Calculated properties

When the (10-10) surface of Mg6PtAg2 (P-3m1) (4.1 Å film) is calculated with r2SCAN+SOC (remark: doubtful: it includes the strain energy of another functional's geometry), the E_surf is 1.0 J/m^2.

When a (100)-oriented surface of SrTiN2 (P4/nmm) (17.3 Å thick) is calculated with r2SCAN+SOC, the E_surf is 1.4 J/m^2.

We ran HSE06 on a (100)-oriented surface of HfCu4Zn4 (I4/mmm) (16.8 Å thick) (remark: doubtful: it includes the strain energy of another functional's geometry) and found that its E_surf is 1.4 J/m^2.

When a (110)-oriented surface of Ge2SbTe4 (C2/m) (3.9 Å thick) is calculated with r2SCAN, the E_surf is 0.2 J/m^2.

When the (11-20) surface of RbK5As2 (P3m1) (14.4 Å film) is calculated with r2SCAN, the E_surf is 0.3 J/m^2.

When the (001) surface of TaTi4C5 (I4/m) (8.7 Å film) is calculated with MS-B86bl (remark: doubtful: it includes the strain energy of another functional's geometry), the E_surf is 1.6 J/m^2.

When the (11-20) surface of BaSr2Cu (R-3m) (6.5 Å film) is calculated with MS1 (remark: doubtful: it includes the strain energy of another functional's geometry), the E_surf is 0.4 J/m^2.

We ran r2SCAN+SOC on a (10-10)-oriented surface of Pt5Al (P-62m) (4.1 Å thick) (remark: doubtful: it includes the strain energy of another functional's geometry) and found that its E_surf is 2.1 J/m^2.

When a (100)-oriented surface of NdCuAl3 (I4mm) (4.2 Å thick) is calculated with PBEsol, the E_surf is 1.4 J/m^2.

We ran HSE06 on the (001) surface of CsC2N5 (C2/c) (9.0 Å film) and found that its E_surf is 0.0 J/m^2.

When a (101)-oriented surface of BaRuP (P4/nmm) (3.7 Å thick) is calculated with HSE06 (remark: doubtful: it includes the strain energy of another functional's geometry), the E_surf is 1.0 J/m^2.

When a (110)-oriented surface of Sc2HfIn3 (P4/mmm) (4.5 Å thick) is calculated with PBEsol, the E_surf is 1.2 J/m^2.

When a (11-20)-oriented surface of Hf4InC2As (P-6m2) (6.7 Å thick) is calculated with PBEsol, the E_surf is 2.3 J/m^2.

When a (010)-oriented surface of Ru3Ga2Al (Cmmm) (12.7 Å thick) is calculated with r2SCAN+SOC, the E_surf is 1.9 J/m^2.

We ran rev-vdW-DF2 on a (111)-oriented surface of MoZn3 (Pm-3m) (4.4 Å thick) (remark: doubtful: it includes the strain energy of another functional's geometry) and found that its E_surf is 1.8 J/m^2.

When a (010)-oriented surface of Ag2AuGaF6 (C2/m) (4.3 Å thick) is calculated with HSE06, the E_surf is 0.2 J/m^2.

When a (0001)-oriented surface of ScTi3In3 (P6_3/m) (11.7 Å thick) is calculated with r2SCAN+SOC (remark: doubtful: it includes the strain energy of another functional's geometry), the E_surf is 1.3 J/m^2.

We ran PET-OMAD-S (machine-learned potential) on a (10-11)-oriented surface of Cu2HfP2 (P-3m1) (8.6 Å thick) and found that its E_surf is 1.7 J/m^2.

We ran HSE06 on a (001)-oriented surface of Pd3AgZn (C2/m) (21.1 Å thick) (remark: doubtful: it includes the strain energy of another functional's geometry) and found that its E_surf is 1.2 J/m^2.

We ran PBEsol on a (110)-oriented surface of MnFe3Ni2 (P4mm) (6.0 Å thick) and found that its E_surf is 2.4 J/m^2.

We ran LDA on the (11-20) surface of KTe (P63/mmc) (13.9 Å film) (remark: doubtful: it includes the strain energy of another functional's geometry) and found that its E_surf is 0.3 J/m^2.

When the (10-10) surface of CsNa2Bi (P-3m1) (9.7 Å film) is calculated with r2SCAN, the E_surf is 0.3 J/m^2.

We ran HSE12s on a (311)-oriented surface of BaBi3 (Pm-3m) (9.1 Å thick) (remark: doubtful: it includes the strain energy of another functional's geometry) and found that its E_surf is 0.3 J/m^2.

We ran HSE06 on a (11-20)-oriented surface of Ba2CaBiO6 (R-3) (6.1 Å thick) (remark: doubtful: it includes the strain energy of another functional's geometry) and found that its E_surf is 0.8 J/m^2.

When a (311)-oriented surface of Mn3Ge (Pm-3m) (4.3 Å thick) is calculated with PBEsol (remark: doubtful), the E_surf is 2.2 J/m^2.

When a (100)-oriented surface of Fe5B2 (Cmmm) (7.2 Å thick) is calculated with r2SCAN, the E_surf is 3.0 J/m^2.

We ran PBEsol on the (110) surface of Cu2HgSiSe2Te2 (Fmm2) (14.8 Å film) and found that its E_surf is 0.5 J/m^2.

We ran r2SCAN on a (100)-oriented surface of HgZn2SSe2 (I-4m2) (6.0 Å thick) and found that its E_surf is 0.4 J/m^2.

We ran PBEsol on a (001)-oriented surface of K3WS4 (I-43m) (7.6 Å thick) and found that its E_surf is 0.2 J/m^2.

We ran PBEsol on the (010) surface of MgCd2O3 (Cc) (5.2 Å film) and found that its E_surf is 1.1 J/m^2.

We ran MACE-MPA-0 (machine-learned potential) on the (10-11) surface of Ti6Co7 (R-3m) (12.1 Å film) and found that its E_surf is 2.3 J/m^2.

When a (110)-oriented surface of W4Cr5 (I4/mmm) (12.6 Å thick) is calculated with PBEsol, the E_surf is 3.3 J/m^2.